At the r2SCAN+SOC level, the (010) surface of orthorhombic-I HfO2 in Pbca (15.0 Å film) (remark: doubtful: it includes the strain energy of another functional's geometry) shows a surface energy γ of 2.06 J m⁻².